Computed values

Q: What does PBEsol + Landauer transport give for interstitial H at the Σ5 (210)[001] symmetric tilt grain boundary in L12 Al3Sc (0.89 solute atoms per nm²) (remark: the same calculation in r2SCAN missed its lab check on pure metals' clean boundaries; may not be converged)?
A: The segregation-induced change in GB specific resistance is 0.11 fΩ m², the area-normalized resistance is 1.58 fΩ m², the average probability of electron reflection is 47.8 % and the area-normalised Landauer conductance, G/A is 0.3019 ×10¹⁵ S/m².